First-principles data

Q: What does MACE-MPA-0 (machine-learned potential) give for Mg2SnGeP4 [I-4, No. 82] (remark: without LO-TO splitting)?
A: The top zone-centre optical mode is 345 cm^-1.